DFT results

When B substituting for C in Ti3AuC (Pm-3m) (1 in 8) is calculated with HSE06, the near-Fermi-level density of states (DOS, window half-width ≈ 0.4 eV) is 0.294 states/eV per atom.
When a Ru-on-Rh substitution (RuRh) (11-fold site) in ScRh6P4 (No. 174) (1/18 substitution) is calculated with PBEsol, the ΔE_sub is 0.20 eV.
We ran HSE06 on a Si-on-Sb substitution (Si_Sb) (3-fold site) in kagome metal KV3Sb5 (1/15 substitution) and found that its near-Fermi-level density of states (DOS, window half-width ≈ 0.4 eV) is 0.405 states/eV per atom.
When a Ca-on-W substitution (CaW) in BaWO4 (No. 15) (1/4 substitution) is calculated with r²SCAN+rVV10, the total spin moment per cell is 4 μ_B and the largest on-site spin moment is 0.885 μ_B.
When a (0001) slab of CoPd (~8 Å slab cut parallel to the {111} planes of the cubic parent structure) is calculated with PBEsol+DMFT, the largest paramagnetic-state d-shell local moment at long times is 1.327 μ_B, the largest instantaneous d-shell magnetic moment is 1.811 μ_B and the effective mass enhancement is 2.956.
When a (10-11)-oriented Ta6NbCo6 surface (No. 166) (4.2 Å slab) is calculated with PBEsol, the WF is 4.21 eV.
When V substituting for Zn in ZnTe (F-43m) (6.25% V) is calculated with revM06, the calculated highest occupied to lowest unoccupied eigenvalue gap is 1.849 eV, the total spin moment per cell is 3 μ_B and the largest on-site spin moment is 2.727 μ_B.
We ran PBEsol on ErRu2Sn (No. 139) and found that its volume is 17.0 Å³/atom.
When Ti2PS2 (No. 166) is calculated with PBEsol+DMFT, the largest paramagnetic-state d-shell local moment at long times is 0.099 μ_B, the largest instantaneous d-shell magnetic moment is 1.532 μ_B and the effective mass enhancement is 1.129.
We ran PBEsol on Pd substituting for Ni (site 3 of 3) in PtNi3O6 (R3) (1 in 12) and found that its total spin moment per cell is 0.000 μ_B and its largest on-site spin moment is 1.318 μ_B.
We ran r²SCAN+D3(BJ) on the neutral Al vacancy (VAl) (next to 3 P and 1 Sb) in ordered AlP0.5Sb0.5 (No. 160) (72-atom supercell, referenced to the pure elements) (remark: doubtful: it includes the strain energy of another functional's geometry) and found that its E_form is 3.43 eV.
When an O-on-Cl substitution (OCl) in RbGeF2Cl (No. 11) (1/6 substitution) is calculated with PBEsol, the total spin moment per cell is 1 μ_B and the largest on-site spin moment is 0.199 μ_B.
When neutral La on the Os site (LaOs) in LaOs2B2 (No. 70) (30-atom host supercell) is calculated with r²SCAN+SOC, the near-Fermi-level density of states (DOS, window half-width ≈ 0.4 eV) is 0.312 states/eV per atom.
We ran r2SCAN on LaPtGa2Al (No. 44) and found that its cell length a is 4.292 Å, its cell parameter along the b axis is 4.362 Å, its c is 10.71 Å, its theoretical density is 8.290 g/cm3, its avg. NN distance rNN is 2.634 Å and its shortest nearest-neighbor distance is 2.474 Å.
When a (110)-oriented MnCo3Ga4 surface (No. 123) (9.9 Å slab) is calculated with PBEsol, the calculated bandgap is 0.00 eV.
We ran PBEsol on Zr3PtCu2Al3 (No. 157) and found that its near-Fermi-level density of states (DOS, window half-width ≈ 0.4 eV) is 0.549 states/eV per atom.
When HfMoSn2Se8 (C2/m) is calculated with rVV10 (remark: not the ground state), the calculated bandgap is 0.00 eV.
When a Na-on-Nb substitution (NaNb) (site 1 of 2) in triclinic NbS3 (1/8 substitution) is calculated with HSE06+D3(BJ) (remark: doubtful: it includes the strain energy of another functional's geometry), the ΔE_sub is 2.93 eV.
We ran HSE06 on a (101)-oriented RbSrCl2Br surface (No. 127) (4.7 Å slab) and found that its calculated bandgap is 5.33 eV.
We ran r2SCAN on Pb substituting for Ga in Mg2Rh5GaB2 (P4/mbm) (1 in 4) and found that its ΔE_sub is 2.17 eV.
When PtS2Cl2 (No. 12) is calculated with LDA, the effective mass of electrons is 0.97 mₑ.
We ran r²SCAN+SOC on a neutral native Ba interstitial (Ba_i) in BaCaAu2As2 (No. 164) (24-atom host supercell) (remark: doubtful: a label or description may not fit the structure that was computed) and found that its calculated highest occupied to lowest unoccupied eigenvalue gap is 0.173 eV.
When a neutral As vacancy (site 3 of 5) in Ga8P3As5 (R3m) (48-atom cell) is calculated with HISS, the calculated largest gap near EF is 0.337 eV and the calculated highest occupied to lowest unoccupied eigenvalue gap is 0.000 eV.
When a (010)-oriented Mg2NiGa3 surface (No. 63) (8.5 Å slab) is calculated with vdW-DF2, the calculated bandgap is 0.00 eV.
When the (10-10) surface of CsSnBi (P63mc) (4.0 Å film) is calculated with HSE06, the calculated bandgap is 0.68 eV.
We ran PBEsol+DMFT on In substituting for Pd (site 4 of 5) in TaFePd14 (P4/mmm) (1 in 28) and found that its largest paramagnetic-state d-shell local moment at long times is 2.959 μ_B and its largest instantaneous d-shell magnetic moment is 3.066 μ_B.
When the neutral Ta vacancy (Vac_Ta) (site 1 of 3) in Ta4Nb3VC8 (No. 10) (32-atom supercell, referenced to the pure elements) is calculated with r2SCAN, the E_form is 4.18 eV.
We ran WC on W2Mo4AlGa (Pmmm) and found that its near-Fermi-level density of states (DOS, window half-width ≈ 0.4 eV) is 0.425 states/eV per atom.
When a Nb-on-Cd substitution (NbCd) in Cu2CdSiS4 (No. 31) (1/4 substitution) is calculated with BEEF-vdW, the total spin moment per cell is 0.997 μ_B and the largest on-site spin moment is 0.709 μ_B.
We ran WC on Ni3Fe5 (Cmmm) and found that its magnetic moment is 1.80 Bohr magnetons per atom. Experiment gives Fe0.625Ni0.375 (alloy) a saturation moment per atom of 1.914 μB (2 K, mean moment, mainly fcc).
When the neutral In vacancy (VIn) in In2TeS4 (No. 87) (28-atom host supercell) is calculated with SCAN, the total spin moment per cell is 3 μ_B and the largest on-site spin moment is 0.250 μ_B.
We ran PBEsol on Ga2Al2PSb3 (No. 8) and found that its volume is 26.8 Å³/atom.